First-principles data

Compound & Space group & Case & Functional & Remark & Result & measured \\
\hline
NaLaTl2I6 & R3 & - & GGA-PBEsol & without LO-TO splitting & top optical phonon 133 cm⁻¹ & - \\
Hf4Al3 & P6/mmm & biaxially strained by +3% in the (0001) plane & GGA-PBEsol & - & volume 19.5 Å³ per atom & - \\
MgPbHg6Se8 & Pm & on the lattice of CdPbHg6Se8 & HSE06 hybrid DFT & - & computed smallest direct gap 1.183 eV; median energy of the optical transitions 4.163 eV & - \\
NiAu5 & P2/m & - & MACE-MPA-0 (machine-learned potential) & - & bulk modulus 141 GPa & - \\
Mg2GaSbN4 & Pmn2_1 & - & BEEF-vdW & doubtful & hole mass (harmonic mean over directions) 0.598 m_e & - \\
C2H8MnN2O4Te2 & P2_1/c & external pressure of 8 GPa & HLE16 & - & mean electron mass 0.78 electron masses & - \\
scandia & Pbca & - & HSE06 hybrid DFT & - & energy of formation -3.70 eV per atom & Sc2O3 (Ia-3): formation enthalpy -1906.7 kJ/mol, or -3.9523 eV/atom (298 K) \\
RbTaP2O8 & C2/m & - & r2SCAN meta-GGA & - & volume 15.8 Å³ per atom & - \\